| Compound | Space group | Functional | Result | lab value |
|---|---|---|---|---|
| K2Cu2GeS4 | P2/c, #13 | r2SCAN+rVV10 | density 3.57 g/cm³; energy above competing phases 1 meV/atom; cohesive energy 3.77 eV/atom | - |
| BaIn2 | P6/mmm, #191 | r2SCAN | density 5.60 g/cm³; cohesive energy 2.88 eV/atom; states at Fermi level 0.55 per eV per atom | - |
| FrFeF4 | P4/mmm, #123 | r2SCAN+U | density 5.63 g/cm³; energy above competing phases -24 meV/atom | - |
| BaTaSe3 | P6_3/mmc, #194 | HSEsol | density 7.20 g/cm³; energy above competing phases 19 meV/atom | - |
| Nb3PdB6 | Amm2 | r2SCAN | density 7.55 g/cm³; energy above competing phases 81 meV/atom; cohesive energy 6.67 eV/atom; states at Fermi level 0.31 per eV per atom | - |
| (POBr3)(Br2) | P21/m | r2SCAN+D4 | density 3.11 g/cm³ | - |
| NaMgSCl7 | R3, #146 | r2SCAN | density 1.62 g/cm³; energy above competing phases 85 meV/atom; cohesive energy 2.60 eV/atom | - |
| Ta3TeSe5 | Cm | optB86b-vdW | density 8.59 g/cm³; energy above competing phases 12 meV/atom; states at Fermi level 0.88 per eV per atom | - |
| MnRhSn | P4/nmm, #129 | r2SCAN | density 8.41 g/cm³; energy above competing phases 48 meV/atom; cohesive energy 4.35 eV/atom; states at Fermi level 0.34 per eV per atom | - |
| B19 Mg0.5Cd0.5 | - | r2SCAN | density 5.44 g/cm³; energy above competing phases -19 meV/atom; cohesive energy 1.50 eV/atom; states at Fermi level 0.27 per eV per atom | - |
| LiAlSi2O6 | P2_12_12, #18 | r2SCAN | density 2.42 g/cm³; cohesive energy 6.18 eV/atom | LiAlSi2O6 (spodumene, C2/c): density 3.2 g/cm³ (specific gravity of mineral) |
| GdCuZn | Imm2, #44 | PBE | density 8.15 g/cm³; energy above competing phases 8 meV/atom; cohesive energy 3.09 eV/atom; states at Fermi level 0.67 per eV per atom | - |